Simulation summary

| crystal | symmetry | case | method | remark | electron effective mass m* [m_0] | expt. |
|---|---|---|---|---|---|---|
| CS2 | Cmce | - | HSE06+D3 | doubtful | 1.48 | - |
| GeSiCSn | I212121 | - | hybrid DFT (HSE06) | - | 0.32 | - |
| CSe2 | P42/mnm | - | rVV10 | doubtful | 0.82 | - |
| ordered Mg0.5Hg0.25Zn0.25Te | Pm | - | GLLB-SC | - | 0.09 | - |
| 33R-SiC | R3m | -1.2% biaxial strain in the (10-10) plane | DFT (PBEsol) | - | 0.48 | unstrained SiC (phase not stated): electron mass 0.6 m_e (mean value) |
| ordered Rb2Zn0.5Cd0.5Ge0.5Sn0.5 | Cm | - | DFT (r2SCAN) | - | 0.77 | - |
| anti-La2O3-type Mg3N2 | - | +3% biaxial strain in the (11-20) plane, other dimensions held | TM | - | 0.15 | - |
| Mg2SnSiAs4 | I-4 | -2% biaxial strain in the (100) plane | DFT (PBEsol) | - | 0.11 | - |
| C20H24N4O10 | P-1 | - | rVV10 | doubtful: the cell isn't fully relaxed | 4.67 | - |
| Pb3Hg2S4Te | Imm2 | - | DFT (PBEsol) | doubtful: it relaxed to a cell whose proportions differ from the given one's by over 8% | 0.47 | - |
| C2Br4 | P21/c | at 2 GPa | HSE06+D3 | - | 1.43 | - |
| Rb2SnClBr5 | I4mm | - | vdW-DF | - | 0.38 | - |
| Ca2NbN3 | C2/c | on the lattice of Sr2NbN3 | DFT (r2SCAN) | - | 1.12 | - |
| Mn2GeBr6 | C2/m | - | MVS | doubtful | 1.61 | - |
| ordered Al0.5Ga0.5N | P3m1 | -1.2% uniaxial strain along [11-20] | DFT (r2SCAN) | - | 0.26 | - |
| cinnabar (HgS) | P3221 | +4.5% shear strain between [1-100] and [11-20] | r2SCAN+D3(BJ) | - | 0.59 | unstrained HgS (zinc blende, F-43m): electron mass 0.05 m_e |
| C2H6Mg | P21/c | - | HSE06+D3 | - | 0.47 | - |
| ordered AlP0.5As0.5 | Pmn21 | +1.2% uniaxial strain along [010] | OFR2 | - | 0.33 | - |
| Ca2LaAsO6 | P21/c | - | DFT (PBEsol) | - | 0.72 | - |
| C20H20S2 | P-1 | at 0.5 GPa | rVV10 | doubtful: it relaxed to a cell whose proportions differ from the given one's by over 8% | 2.02 | - |
| C6H8S4 | P1 | at 4 GPa | rev-vdW-DF2 | - | 2.63 | - |
| ScSnIO6 | P312 | - | mBJ | - | 0.63 | - |
| SnPbMg2Se2Te2 | P3m1 | -1% biaxial strain in the (0001) plane | WC | doubtful | 0.31 | - |
| Na2AlBSe4 | I-4 | - | r2SCAN+D3(BJ) | - | 0.24 | - |
| Cs2SiH6 | Fm-3m | - | GAM | - | 0.45 | - |
| LuScCu2O2Se2 | P4mm | -1.5% uniaxial strain along [110] | DFT (r2SCAN) | - | 1.36 | - |
| NaCaIrH6 | P4/nmm | +1.6% biaxial strain in the (001) plane | MS-B86bl | - | 0.58 | - |
| Yb4Bi2O | I4/mmm | - | DFT (r2SCAN) | - | 0.16 | - |
| C2H6Cl2SO | P21 | - | r2SCAN+D3(BJ) | doubtful | 3.27 | - |
| Ag2MgSiO4 | I-4 | at 2 GPa | TASK | - | 0.43 | - |
| C4H5N3O2 | P1 | +1% uniaxial strain along [010] | rVV10 | doubtful | 2.99 | - |
| C20H17N3O3 | P1 | at 2 GPa | DFT-LDA | doubtful | 4.11 | - |